Calculated properties

We ran PBEsol on HSE06 geometries on a H interstitial paired with substitutional N on the O site in cubic yttrium sesquioxide (charge -1, spin 1/2, about C1 symmetry, nucleus: Y with 6 O at 2.24 to 2.39 Å, 3.78 Å from the atom with the most spin) (remark: hardly checked against measurements for such a metal; this charge is never the stable one; the orbital term is left out, and may be large; the isotropic part lacks core polarization) and found that its ⁸⁹Y isotropic hyperfine coupling constant is -27.0 MHz and its Y-89 axial HFCC b (A∥ = a_iso + 2b) is -2.53 MHz.